Simulation summary

| crystal | symmetry | method | formation energy [eV/atom] |
|---|---|---|---|
| KAgF2 | R-3m | DFT (r2SCAN) | -2.02 |
| PbIn₅Ba₅ | P6̄m2 | DFT (r2SCAN) | -0.63 |
| Ti3Fe3C | P4/mmm | DFT (r2SCAN) | -0.30 |
| cesium hexafluorotitanate | Fm3̄m | r²SCAN+U | -3.52 |